Calculated properties

## L10 IrV (P4/mmm)
DFT (r2SCAN) results
average on-site plus induced spin moment μ_s per V: 0.68 μB